Computed values

r2SCAN+rVV10 predicts that an isolated (10-10)-oriented La2O3 film with 4 cation layers, taken from the hexagonal P-3m1 structure (3.9 × 3.9 × 6.1 Å cell setting, 2×1 lateral supercell, uptake of 5 H2O per 48 Å² of each surface) (remark: not checked against measurements; sensitive to the arrangement of H) has a magnitude of the vacuum-level offset between the two faces of 0.00 eV.

PBEsol on r2SCAN+rVV10 geometries predicts that a free-standing (210) film of 4 cation layers cut from brookite (Pbca) TiO2 (indexed on a 9.2 × 5.4 × 5.1 Å cell, with 4 HF taken up on each face per 73 Å² cell) (remark: not checked against measurements; sensitive to the arrangement of H) has a magnitude of the vacuum-level offset between the two faces of 0.00 eV.

r2SCAN+rVV10 predicts that a free-standing (011) slab of antipolar orthorhombic (Pbca) Hf0.5Zr0.5O2 with 3 cation layers (clean slab, Hf and Zr on alternating planes, indexed to a 10.0 × 5.2 × 5.1 Å bulk cell) (remark: not checked against measurements; the film left that phase as it relaxed, and what it became depends on the search) has a magnitude of the vacuum-level offset between the two faces of 0.02 eV.

r2SCAN on r2SCAN+rVV10 geometries predicts that a substrate-free (100) slab of 6 cation planes cut from body-centered tetragonal ZnO (space group P42/mnm) (5.5 × 5.5 × 3.3 Å cell setting, 2×1 lateral supercell, uptake of 2 H2O per 36 Å² of each surface) (remark: not checked against measurements; sensitive to the arrangement of H) has a magnitude of the vacuum-level offset between the two faces of 0.00 eV.

r2SCAN+rVV10 gives a free-standing (100) film of 8 cation layers cut from rock salt (Fm-3m) MgO (2×2 cell, with 4 HF taken up on each face per 35 Å² cell) (remark: not checked against measurements; sensitive to the arrangement of H) a magnitude of the vacuum-level offset between the two faces of 0.00 eV and an IP − IP_bare (each from the bulk valence band edge and averaged over both faces) of 0.02 eV.